Simulation summary

TiS (P6_3/mmc) by DFT (PBEsol) => density of states within about 0.2 eV of the Fermi level 0.560 states/eV per atom, mean Fermi velocity 2.758 10⁵ m/s
CaY2Pd (P4/mmm), neutral vacancy on the Pd sublattice (V_Pd), supercell of 32 atoms by r²SCAN+rVV10 => density of states within about 0.4 eV of the Fermi level 0.998 states/eV per atom
Ni8Cu3 (C2/m) by optPBE-vdW => magnetic moment 0.34 μB per atom
(100)-oriented La3AlO surface (Cmcm), thickness t = 3.8 Å by SevenNet-l3i5 (machine-learned potential) => surface energy 0.46 J/m²
Ti4C3Bi (P63/mmc) by WC => density of states within about 0.4 eV of the Fermi level 0.476 states/eV per atom
Sr4Sb2N, film, in (100) orientation,, thickness ≈ 10 Å, indices referred to the ordered cell, P substituted for the outermost Sb by DFT (r2SCAN) => density of states within about 0.2 eV of the Fermi level 1.015 states/eV per atom
Ca4Zn2N2BiSb (I4/mmm) by PET-OMAD-S (machine-learned potential) => transverse speed of sound in a polycrystal 3.102 km/s, elastic Debye temperature 377.7 K
Ag3Ga2AlSe6 (I-4) by DFT (PBEsol) => electron effective mass 0.07 electron masses
(010)-oriented Ag5Al surface (Cmmm), thickness t = 6.0 Å by DFT-LDA (remark: doubtful) => work function 4.76 eV
Tl2HgSe2 (Pbam) by DFT (r2SCAN) => formation energy -0.35 eV per atom
PtIn5 (P2_1/m) by PET-OMat-S (machine-learned potential) => formation energy -0.19 eV per atom
Hf3Zr3PdSb2 (P31m), neutral Hf-on-Zr antisite, 27-atom cell, from the pure elements by r²SCAN+SOC (remark: doubtful: it includes the strain energy of another functional's geometry) => formation energy 0.34 eV